Simulation summary

With r²SCAN+rVV10, we obtain for a CsCoF3(11-20) slab [P6_3/mmc, hexagonal] (slab thickness = 6.2 Å) an electron affinity of 2.74 eV.